rock-salt strontium monoxide [Fm-3m], +3.6% shear strain between [001] and [110] by hybrid DFT (HSE06) → calculated bandgap energy 4.71 eV; vs observed: unstrained SrO (Fm-3m): band gap = 6.0 eV
delafossite copper(I) gallium oxide [R-3m], +1.6% uniaxial strain along [0001] by DFT (LDA) → static dielectric constant κ 10.5
MoSSe₃Ti [P3m1], +0.8% biaxial strain in the (0001) plane by r²SCAN+D3(BJ) (remark: without LO-TO splitting) → maximum zone-center phonon frequency (no LO-TO splitting) 384 cm⁻¹
alpha-arsenic, -3% uniaxial strain along [11-20] by HSE06+D3(BJ) (remark: without LO-TO splitting) → maximum zone-center phonon frequency (no LO-TO splitting) 269 cm⁻¹; vs observed: unstrained As (R-3m): highest zone-centre phonon = 257 cm⁻¹ (A1g mode, crystalline arsenic, Raman)
Ge₃HfN₈Si₂ [C2/m] by TM → average electron effective mass 0.26 m0
ordered Hf₀.₇₅Ti₀.₂₅RhSb [P-43m] by PET-OMat-S (machine-learned potential) → volume 20.5 Å³ per atom
Ti3RuAl2 [P4/mmm] by DFT (PBEsol) → min. optical phonon freq. at Γ (imag. as negative) 108.9 cm⁻¹
hafnium indium carbide MAX phase by HISS → density of states within about 0.2 eV of the Fermi energy 0.189 states/eV per atom
ordered Mg₀.₂₅Cd₀.₇₅Se [P-43m] by hybrid DFT (HSE06) → calculated minimum direct energy gap 2.036 eV
Hf₃Si₂ [P4/mbm], +0.5% biaxial strain in the (001) plane by DFT (PBEsol) (remark: without LO-TO splitting) → maximum zone-center phonon frequency (no LO-TO splitting) 412 cm⁻¹
ordered In₀.₂₅Ga₀.₇₅P₀.₇₅As₀.₂₅ [R3m] by PET-OMAD-S (machine-learned potential) → E_form -0.31 eV/atom
GePd₅ [C2/m] by HISS → volume 14.9 Å³ per atom
LaIrSiO [P4/nmm] by HSEsol (remark: doubtful) → calculated bandgap energy 0.25 eV
PtNi4Al5 [P4/mmm] by hybrid DFT (HSE06) → E_form -0.80 eV/atom
Ba3Fe2S6 [I4/mmm] by hybrid DFT (HSE06) (remark: not the ground state) → calculated bandgap energy 0.00 eV
Na2CN2 [C2/m] by DFT (r2SCAN) → E_form -0.60 eV/atom
TiN [P63/mmc], started as P63/mmc by hybrid DFT (HSE06) → calculated bandgap energy 0.00 eV; vs observed: TiN (phase not stated): band gap = 0 eV (metallic, no gap)
Cu2HgGeSSe3 [Cm], at 2 GPa by hybrid DFT (HSE06) → volume 21.9 Å³ per atom
Ba3Pd3Zn3GaSi2 [Cm] by vdW-DF-cx → volume 23.4 Å³ per atom
AuInGa2 [P4/mmm] by DFT (r2SCAN) → min. optical phonon freq. at Γ (imag. as negative) -27.00 cm⁻¹
Se₄Si₃ [Pbam], +1.6% uniaxial strain along [010] by vdW-DF3-opt1 (remark: without LO-TO splitting) → maximum zone-center phonon frequency (no LO-TO splitting) 372 cm⁻¹
BiIn₂PdSn [P3m1] by SG4 → volume 25.3 Å³ per atom
Ga3BSb4 [P-4m2] by r²SCAN0 → volume 25.4 Å³ per atom
Al4NPAs2 [I-4] by DFT (PBEsol) (remark: without LO-TO splitting) → maximum zone-center phonon frequency (no LO-TO splitting) 581 cm⁻¹